Computed values

r²SCAN with semicore states gives the 36 Ga atoms in amorphous In-Ga-Zn oxide (In:Ga:Zn = 1:3:2) (defect-free, quenched sample 8) (remark: such values missed their lab check; a learned potential made the glass) a mean absolute C_Q(⁷¹Ga) (all sites) of 17.6 MHz, a mean absolute ⁷¹Ga C_Q of the 29 GaO4 sites of 18.5 MHz and a mean absolute ⁷¹Ga C_Q of the 7 GaO5 sites of 13.8 MHz.